rhombohedral Ba2NF (10-14) with a cubic NaBr (100) overlayer by r2SCAN+rVV10 -> work of separation 0.520 J/m^2, shortest distance across the interface 2.61 Å, dipole-induced potential shift at the interface 1.31 eV
Pm-3m KTaO3(110) on P63/mmc AgAlO2(10-10) by r2SCAN+rVV10 -> work of separation 0.684 J/m^2, shortest distance across the interface 1.98 Å, dipole-induced potential shift at the interface -1.19 eV
cubic BaSnO3 (110) with an orthorhombic Ag2O3 (010) overlayer by r2SCAN+rVV10 -> work of separation 1.62 J/m^2, shortest distance across the interface 1.98 Å, dipole-induced potential shift at the interface 0.360 eV
F-43m GaAs(110) on F-43m BeTe(110) by r2SCAN+rVV10 -> work of separation 1.41 J/m^2, shortest distance across the interface 2.22 Å, dipole-induced potential shift at the interface 0.103 eV
cubic Si (110) with an orthorhombic CaTi2O4 (001) overlayer by r2SCAN+rVV10 (remark: this method failed a lab check: work of separation) -> work of separation 1.68 J/m^2
cubic TbHg (110) with a hexagonal NbN (10-10) overlayer by r2SCAN+rVV10 -> work of separation 2.52 J/m^2, shortest distance across the interface 2.24 Å, contact potential across the interface 1.77 eV
cubic CdTe (110) with a δ-ZnCl2 (010) overlayer by r2SCAN+rVV10 -> work of separation 0.441 J/m^2, shortest distance across the interface 2.56 Å, dipole-induced potential shift at the interface 1.14 eV
P63/mmc Ti2InN(0001) on F-43m BeTe(110) by r2SCAN+rVV10 (remark: this method failed a lab check: work of separation) -> work of separation 2.14 J/m^2
P63mc CdBr2(0001) [4H polytype] on P-3c1 Mg4Nb2O9(0001) by r2SCAN+rVV10 -> work of separation 0.346 J/m^2, shortest distance across the interface 2.84 Å, dipole-induced potential shift at the interface 0.00741 eV
orthorhombic ScAlN2 (110) [wurtzite (10-10)] with a rhombohedral Al2O3 (01-12) overlayer, lattice match 3 by r2SCAN+rVV10 -> work of separation 1.61 J/m^2, shortest distance across the interface 1.88 Å, dipole-induced potential shift at the interface 1.07 eV
cubic RbH (100) with a cubic GaSb (110) overlayer by r2SCAN+rVV10 -> work of separation 0.161 J/m^2, shortest distance across the interface 3.32 Å, dipole-induced potential shift at the interface 0.827 eV
hexagonal GaN (11-20) with a rock-salt KF (100) overlayer by r2SCAN+rVV10 -> work of separation 0.910 J/m^2, shortest distance across the interface 2.26 Å, dipole-induced potential shift at the interface -3.81 eV
ilmenite-type CaSnO3 (01-12) with a cubic NaCl (110) overlayer, lattice match 4 by r2SCAN+rVV10 -> work of separation 0.844 J/m^2, shortest distance across the interface 2.24 Å, dipole-induced potential shift at the interface 0.129 eV
γ-AgI (110) with a cubic ZnS (110) overlayer by r2SCAN+rVV10 -> work of separation 0.282 J/m^2, shortest distance across the interface 2.53 Å, dipole-induced potential shift at the interface 0.0388 eV
anti-Ruddlesden-Popper Ca4P2O (001) with a cubic RbCaF3 (100) overlayer by r2SCAN+rVV10 -> work of separation 1.06 J/m^2, shortest distance across the interface 2.59 Å, dipole-induced potential shift at the interface -1.90 eV
rhombohedral Bi (0001) with a cubic BaMoO3 (100) overlayer, lattice match 2 by r2SCAN+rVV10 -> work of separation 0.774 J/m^2, shortest distance across the interface 2.88 Å, contact potential across the interface -1.07 eV